Formula; Space group; Case; Method; Remark; Result
AlGa; P4/mmm; -; rVV10; without LO-TO splitting; ω_max(Γ) 226 cm⁻¹
VMoGe4; P21/m; under uniaxial strain of -3% in the [100] direction; SevenNet-0 (machine-learned potential); -; "strain energy 3.349 meV per atom; stress along the uniaxial loading direction (positive for tension) -2.154 GPa"
ScKH2F2; R3m; -; vdW-DF-cx; -; volume per atom 13.7 Å³/atom
Au4In7Bi; Amm2; -; optB88-vdW; doubtful: it includes the strain energy of another functional's geometry; formation energy per atom -0.19 eV/atom
ordered Ta0.5Nb0.5N; P-6; -; PET-MAD-S 1.6 (machine-learned potential); -; formation energy per atom -1.31 eV/atom
Y4Pd4AlBi; P4/m; under uniaxial strain of +1.5% in the [100] direction; PBE; -; "cell length c 3.857 Å; D_calc 7.506 g cm⁻³; average distance from each atom to its closest neighbor 2.853 Å; minimum first-shell distance around Y 2.865 Å; d_max from Y to its first coordination shell 3.471 Å; avg. transverse strain εT -0.535 %"
SbBN2; P3m1; at p = 4 GPa; PBEsol; -; calculated VBM–CBM gap 0.00 eV
Fe2CoMn; R3m; under biaxial strain of -1% in the (0001) plane; PBE; doubtful; volume per atom 10.7 Å³/atom
Pd2NiZn; Pmm2; -; LDA; -; "density of states within about 0.2 eV of the Fermi energy 0.950 states/eV per atom; mean magnitude of the group velocity on the Fermi surface 2.671 10⁵ m/s; spin polarisation near the Fermi level -24.64 %; maximum local spin moment 0.238 μ_B"
BaSrZr2O6; Pmm2; -; PBEsol; without LO-TO splitting; ω_max(Γ) 752 cm⁻¹
ordered TiSi0.5Ge0.5; P2/m; under biaxial strain of +3% in the (001) plane; r²SCAN; -; density of states within about 0.2 eV of the Fermi energy 0.517 states/eV per atom
Tl2BiSbTe4; C2/m; -; PET-OMat-S (machine-learned potential); -; "shear modulus (VRH average) 12.82 GPa; E_Hill 33.27 GPa"